Crystal  Symmetry  System  Theory  Density of states within about 0.4 eV of the Fermi level [states/eV per atom]
RuCo2NiSi8  P4/mmm, #123  biaxially strained by +2% in the (001) plane  mBEEF  0.354
SnTe  P3m1  -  vdW-DF3-opt2  0.155